Crystal	Symmetry	Functional	D(E) averaged from about 0.2 eV below to about 0.2 eV above EF [states/eV per atom]
Ni5Al3	Cmmm	HSE	0.236